{"compound": "ordered ZnGa0.5Al1.5O4", "space_group": "Cm", "method": "DFT (LDA)", "mean electron mass [m_e]": 0.32}
{"compound": "InCuBr4", "space_group": "P2/m", "method": "r2SCAN+D4", "mean electron mass [m_e]": 0.46}
{"compound": "Cs4SnGeBr12", "space_group": "R-3m", "method": "DFT (PBEsol)", "mean electron mass [m_e]": 0.37}
{"compound": "h-BN", "space_group": "P63/mmc", "system": "-0.75% uniaxial strain along [0001]", "method": "DFT (LDA)", "mean electron mass [m_e]": 0.50}
{"compound": "SnGe7Se8", "space_group": "Cm", "system": "+2.4% biaxial strain in the (001) plane", "method": "DFT (LDA)", "mean electron mass [m_e]": 0.23}
{"compound": "Ti2ZrBa3O9", "space_group": "Pmm2", "method": "SCAN", "mean electron mass [m_e]": 0.81}
{"compound": "rocksalt BaS", "space_group": "Fm-3m", "method": "GLLB-SC", "mean electron mass [m_e]": 0.47}
{"compound": "TaLuO4", "space_group": "P-4m2", "method": "DFT (PBE)", "remark": "doubtful", "mean electron mass [m_e]": 0.70}
{"compound": "YLaO3", "space_group": "P-3m1", "system": "(0001) biaxial strain, ε∥ = +1.6%, ε⊥ = 0", "method": "DFT (LDA)", "mean electron mass [m_e]": 1.04}
{"compound": "LaYAl2O6", "space_group": "R32", "system": "-2.4% biaxial strain in the (0001) plane", "method": "DFT (PBEsol)", "remark": "doubtful", "mean electron mass [m_e]": 1.08}
{"compound": "ordered AlAs0.5Sb0.5", "space_group": "P3m1", "system": "uniaxial strain ε = +2% along [0001]", "method": "DFT (r2SCAN)", "mean electron mass [m_e]": 0.11}
{"compound": "Mg3SSe2", "space_group": "Imm2", "method": "DFT (LDA)", "mean electron mass [m_e]": 0.19}
{"compound": "MoSeTe", "space_group": "Pm", "system": "(001) biaxial strain, ε∥ = +1.6%, ε⊥ = 0", "method": "rev-vdW-DF2", "mean electron mass [m_e]": 0.77}
{"compound": "ordered Ge0.25Si0.75O2", "space_group": "Immm", "method": "DFT (PBEsol)", "mean electron mass [m_e]": 0.42}
{"compound": "ordered Cd0.75Zn0.25S", "space_group": "P3m1", "system": "-2.4% (0001) biaxial strain", "method": "DFT (LDA)", "mean electron mass [m_e]": 0.12}
{"compound": "SrCaTi2O6", "space_group": "I-42m", "method": "vdW-DF2", "remark": "doubtful", "mean electron mass [m_e]": 0.85}
{"compound": "B5N2P3", "space_group": "Imm2", "method": "DFT (r2SCAN)", "mean electron mass [m_e]": 0.33}
{"compound": "ordered Ga0.75Al0.25P0.75As0.25", "space_group": "Cm", "method": "PBE+D3(BJ)", "mean electron mass [m_e]": 0.12}
{"compound": "SnAl2BaO6", "space_group": "I-42m", "method": "DFT (r2SCAN)", "mean electron mass [m_e]": 0.32}
{"compound": "PtZrS4", "space_group": "P2/m", "system": "-2% (100) biaxial strain", "method": "PBE+D3(BJ)", "remark": "doubtful", "mean electron mass [m_e]": 0.41}
{"compound": "ZrPtGe", "space_group": "F-43m", "method": "DFT (PBEsol)", "mean electron mass [m_e]": 1.11}
{"compound": "antifluorite Li2Te", "space_group": "Fm-3m", "system": "at 2 GPa", "method": "TASK", "mean electron mass [m_e]": 0.34}
{"compound": "GeSi11", "space_group": "Pmm2", "system": "uniaxially strained by +3% along [010], zero transverse strain", "method": "DFT (LDA)", "remark": "doubtful: the gap is so narrow that the bands may be inverted", "mean electron mass [m_e]": 0.29}
{"compound": "Sc3In2N5", "space_group": "I4/mmm", "system": "+2.25% uniaxial strain along [001], other dimensions held", "method": "DFT (PBE)", "mean electron mass [m_e]": 0.31}